First-principles data

According to r2SCAN+rVV10, Cs₂CuSb [Cmcm] has a calculated least direct gap of 1.57 eV and a calculated band gap with spin-orbit coupling of 1.38 eV.
According to HSE06, Fe3(BO3)2 [Pnnm] has a calculated least direct gap of 3.23 eV.
At the r2SCAN+U level, RbPuO(AsO₄) [C2/c] shows a calculated least direct gap of 1.42 eV and a calculated band gap with spin-orbit coupling of 1.36 eV.
According to HSE06, CaY2F8 [C2/m] has a calculated least direct gap of 9.37 eV and a calculated band gap with spin-orbit coupling of 9.35 eV.
At the HSE06 level, C16H8O10V2 [I4122] shows a calculated least direct gap of 3.14 eV.
According to HSE06, GaTa₂F₁₁ [Ibam] has a calculated least direct gap of 4.53 eV, a calculated band gap with spin-orbit coupling of 4.39 eV and a calculated least direct gap with spin-orbit coupling of 4.41 eV.
At the HSE06 level, CsRb3Ag2P2 [Pm] shows a calculated least direct gap of 1.69 eV and a calculated band gap with spin-orbit coupling of 1.69 eV.
At the HSE06 level, CsZrPS₅ [P-1] shows a calculated least direct gap of 2.83 eV and a calculated band gap with spin-orbit coupling of 2.72 eV.
According to HSE06, HgV₂Cl₄ [C2/m] has a calculated least direct gap of 3.29 eV and a calculated band gap with spin-orbit coupling of 3.26 eV.
At the HSE06 level, ZnAl₂Te₂Se₂ [C2] shows a calculated least direct gap of 2.34 eV, a calculated band gap with spin-orbit coupling of 2.20 eV and a calculated least direct gap with spin-orbit coupling of 2.20 eV.
According to HSE06, Cs₂LiCl₃ [C2/c] has a calculated least direct gap of 6.47 eV and a calculated band gap with spin-orbit coupling of 6.45 eV.
At the HSE06 level, Rb₂PbCl₄F₂ [C2/m] shows a calculated least direct gap of 3.08 eV, a calculated band gap with spin-orbit coupling of 3.10 eV and a calculated least direct gap with spin-orbit coupling of 3.10 eV.
At the HSE06 level, SrSnB2S6 [R-3] shows a calculated least direct gap of 2.18 eV, a calculated band gap with spin-orbit coupling of 2.01 eV and a calculated least direct gap with spin-orbit coupling of 2.17 eV.
At the HSE06 level, KReF8 [P4/nmm] shows a calculated least direct gap of 3.68 eV, a calculated band gap with spin-orbit coupling of 3.63 eV and a calculated least direct gap with spin-orbit coupling of 3.67 eV.
According to HSE06, Cs₂N₂Br [C2/m] has a calculated least direct gap of 1.54 eV.
At the HSE06 level, CaCd₂NpO₆ [R3] shows a calculated least direct gap of 3.97 eV.
According to HSE06, K₄Cu₃(HAsO₄)₂(AsO₄)₂ [P2₁/c] has a calculated least direct gap of 4.20 eV.
According to r2SCAN, CdAl₂SiO₆ [C2/c] has a calculated least direct gap of 3.37 eV.
At the HSE06 level, Cu₂MgF₈ [P2₁/c] shows a calculated least direct gap of 3.47 eV and a calculated band gap with spin-orbit coupling of 3.40 eV.
According to HSE06, ZrNbO₄ [C2/m] has a calculated least direct gap of 1.36 eV and a calculated band gap with spin-orbit coupling of 1.11 eV.
According to HSE06, CuInMo2O8 [C2/c] has a calculated least direct gap of 1.30 eV and a calculated band gap with spin-orbit coupling of 1.19 eV.
At the HSE06 level, RbGe₂Br₅ [Cmcm] shows a calculated least direct gap of 2.22 eV and a calculated band gap with spin-orbit coupling of 2.15 eV.
At the HSE06 level, EuMnPO [Pmc21] shows a calculated least direct gap of 0.36 eV.
According to HSE06, Ac₃Mg₂VO₉ [P-3m1] has a calculated least direct gap of 2.57 eV, a calculated band gap with spin-orbit coupling of 2.43 eV and a calculated least direct gap with spin-orbit coupling of 2.48 eV.
At the HSE06 level, β-AgVO₃ [Cm] shows a calculated least direct gap of 2.87 eV and a calculated band gap with spin-orbit coupling of 2.83 eV.
According to HSE06, Sr₂SiSe₂S₂ [P2₁/m] has a calculated least direct gap of 3.57 eV and a calculated band gap with spin-orbit coupling of 3.46 eV.
According to HSE06, TaIrSi [F-43m] has a calculated least direct gap of 2.24 eV, a calculated band gap with spin-orbit coupling of 1.42 eV and a calculated least direct gap with spin-orbit coupling of 2.26 eV.
According to HSE06, elpasolite Rb₂KYF₆ [Fm-3m] has a calculated least direct gap of 8.24 eV and a calculated band gap with spin-orbit coupling of 8.23 eV.
At the HSE06 level, LiCa₂InGe₂ [Pnma] shows a calculated least direct gap of 0.32 eV, a calculated band gap with spin-orbit coupling of 0.29 eV and a calculated least direct gap with spin-orbit coupling of 0.29 eV.
At the HSE06 level, Pb₂GeF₈ [C2/m] shows a calculated least direct gap of 6.25 eV, a calculated band gap with spin-orbit coupling of 5.70 eV and a calculated least direct gap with spin-orbit coupling of 5.84 eV.
At the HSE06 level, ZrTiRh₂Bi₂ [Pm] shows a calculated least direct gap of 1.29 eV, a calculated band gap with spin-orbit coupling of 1.23 eV and a calculated least direct gap with spin-orbit coupling of 1.23 eV.
According to r2SCAN, PbAlPuO6 [P-31c] has a calculated least direct gap of 1.28 eV and a calculated band gap with spin-orbit coupling of 0.97 eV.